Calculated properties

- Ti2Ga on 6H-SiC(0001): r2SCAN with HSE06 band edges (remark: this method failed its lab check) n-type Schottky barrier height 0.79 eV, p-type Schottky barrier height 2.11 eV
- ScVO4 (101) covered by As (0001): r2SCAN+rVV10 with HSE06 band edges (remark: this method failed a lab check: a barrier's change between two metals on one substrate) n-type Schottky barrier height 1.59 eV, p-type Schottky barrier height 2.55 eV
- a-Si0.8P0.2O2.1/GaN interface: r2SCAN with hybrid band edges (remark: a learned potential made the glass; this method failed a lab check: barrier for electrons) conduction band offset ΔE_c (positive if lower in the semiconductor) 3.852 eV
- NiSi2 contact to AlGaAs2 (110): r2SCAN with HSE06 band edges (remark: this method failed a lab check: a barrier's change between two contacts on one III–V crystal; this method failed a lab check: a barrier's change between two nitrides or other such compounds on Si or Ge) n-type Schottky barrier height 0.88 eV, p-type Schottky barrier height 0.85 eV
- P-6m2 TaN(10-10) on I4/mmm Ba2SnO4(001): r2SCAN+rVV10 with HSE06 band edges (remark: this method failed a lab check: a barrier's change between two metals on one substrate) n-type Schottky barrier height 1.35 eV, p-type Schottky barrier height 3.07 eV
- Cs2PtCl6 (100) covered by YGe (001): r2SCAN+rVV10 with HSE06 band edges (remark: this method failed a lab check: a barrier's change between two metals on one substrate) n-type Schottky barrier height 1.18 eV, p-type Schottky barrier height 1.97 eV
- Mo2C contact to AlSb (001): r2SCAN with HSE06 band edges (remark: this method failed a lab check: a barrier's change between two contacts on one III–V crystal; this method failed a lab check: a barrier's change between two nitrides or other such compounds on Si or Ge) n-type Schottky barrier height 0.86 eV, p-type Schottky barrier height 0.71 eV
- a-Zn0.7Y0.3O0.7N0.3/4H-SiC interface: r2SCAN with hybrid band edges (remark: a learned potential made the glass; this method failed a lab check: barrier for electrons) conduction band offset ΔE_c (positive if lower in the semiconductor) -1.468 eV
- LaSn3 contact to AlN (10-10): r2SCAN with HSE06 band edges (remark: this method failed its lab check) n-type Schottky barrier height 2.39 eV, p-type Schottky barrier height 3.22 eV
- In (101)/MgTiO3 (0001) stack: r2SCAN+rVV10 with HSE06 band edges n-type Schottky barrier height 1.78 eV
- a-Zr0.6Si0.4O2/4H-SiC interface: r2SCAN with hybrid band edges (remark: a learned potential made the glass; this method failed a lab check: barrier for electrons) conduction band offset ΔE_c (positive if lower in the semiconductor) 1.021 eV
- Y2SiO5 (20-1) covered by NbRu (110): r2SCAN+rVV10 with HSE06 band edges (remark: this method failed a lab check: a barrier's change between two metals on one substrate) n-type Schottky barrier height 1.88 eV, p-type Schottky barrier height 4.68 eV
- C-doped IrSi(001)/Si(111) interface (C on Si site), impurity sheet density 1.3×10¹⁴ cm⁻²: HSE06 (remark: another sort of site lies lower; an idealized interface; the same calculation in r2SCAN failed its lab check) barrier height for electrons (Φ_B,n) 0.88 eV, p-type Schottky barrier height 0.27 eV
- RuSb2 (010) covered by RuO2 (110): r2SCAN+rVV10 with HSE06 band edges (remark: this method failed a lab check: a barrier's change between two metals on one substrate) n-type Schottky barrier height -0.12 eV, p-type Schottky barrier height 0.64 eV
- Ir (001)/Nb2O5 (111) stack: r2SCAN+rVV10 with HSE06 band edges n-type Schottky barrier height 0.94 eV
- Mg4Nb2O9 (0001) covered by BaPd (010): r2SCAN+rVV10 with HSE06 band edges (remark: this method failed a lab check: a barrier's change between two metals on one substrate) n-type Schottky barrier height 0.32 eV, p-type Schottky barrier height 4.93 eV